Computed values

With PBEsol, we obtain for a single Sb atom adsorbed on Ta(100) (remark: the same calculation in r2SCAN+rVV10 missed its lab check on barriers) a ΔE<sub>hop</sub>, easy direction of 2.005 eV.
With r2SCAN+rVV10, we obtain for a single Re atom adsorbed on Rh(110) (remark: this method missed its lab check on barriers; the adatom is metastable, as it's lower once it enters or rearranges the surface; it may sink or react before it hops; the slab's magnetism may be an artefact) a ΔE<sub>hop</sub>, easy direction of 0.411 eV, a second-lowest directional hopping barrier for surface diffusion of 2.052 eV and an exchange diffusion barrier with a surface atom of 0.416 eV.